DFT results

formula  space group  system  method  result
trigonal AlB2P3  P3m1, #156  substitutional lead impurity at the aluminum site, substituted fraction x = 1/4  PBE  ΔE_sub 3.4 eV
Rb4B4Se9S3  P1  -  r2SCAN  volume 27 Å^3/atom